{"compound": "N2* on Si-terminated NbSi2(10-12)", "method": "optB88-vdW//rev-vdW-DF2", "remark": "the same calculation in rev-vdW-DF2 missed its lab check", "adsorption energy E_ads (negative = bound) [eV]": -0.44, "ΔE_f [NH3(g)/H2(g) reference] [eV]": 1.11}